Task: estimate the PBE+D3(BJ) result for In2TeSe (space group R3m).
Answer: bulk modulus 25 GPa

Task: estimate the PBEsol result for Li2Si2O5 (space group Ccc2) (+1% biaxial strain in the (001) plane).
Answer: calculated smallest direct gap 5.245 eV

Q: What does HSE06 give for In3GaN4 (space group P3m1)?
A: The calculated band gap is 1.01 eV.

Q: What does PBE0@PBE give for LiInO2 (space group P-6m2) (optimized at 4 GPa from an initial P-6m2 cell)?
A: The calculated smallest direct gap is 3.240 eV.

Task: estimate the PBE result for MnCoSn2O6 (space group R3) (remark: not the ground state).
Answer: volume 11.9 Å³/atom

Task: estimate the PBE result for Li2NbOsO6 (space group R3) ((0001) in-plane biaxial strain of -1.6%).
Answer: strain normal to the (0001) plane 1.299 %

Task: estimate the vdW-DF result for Pb2FeTaO6 (space group Fm-3m) (in the ferromagnetic phase) (remark: doubtful: it includes the strain energy of another functional's geometry).
Answer: formation energy -2.04 eV/atom

Q: What does GW (G0W0@PBEsol) give for half-Heusler TiCoSb?
A: The calculated smallest direct gap is 2.092 eV.